According to optB88-vdW, substitutional cadmium on the magnesium site (Cd_Mg) in cubic Co4Mg3Si4 (I-43m) (substituted fraction x = 1/12) has a density of states within about 0.4 eV of the Fermi energy of 0.411 states/eV per atom.
According to WC, InAl2Ga3PAs5 (Cm) has a formation energy referenced to the Cm phases of InAl5PAs5 and InGa5PAs5 of 1.400 meV per atom.
At the r2SCAN+rVV10 level, neutral oxygen at an interstitial site (O_i) in WC-type SeZr (cell size N_atoms = 54) shows a density of states within about 0.4 eV of the Fermi energy of 0.148 states/eV per atom.
According to HSE06, monoclinic ClF3H2Na6 (Cm) has a volume of 15 Å³ per atom.